DFT results

compound & system & method & remark & segregation energy from a substitutional site in bulk RhAl (negative if bound) [eV] \\
\hline
Cl substituting for Rh at the Σ3 (112)[1-10] symmetric tilt grain boundary in CsCl-type RhAl & substituting for Rh 0.8 Å from the boundary plane, one solute atom per 0.87 nm² & r²SCAN & not checked against measurements & -1.69 \\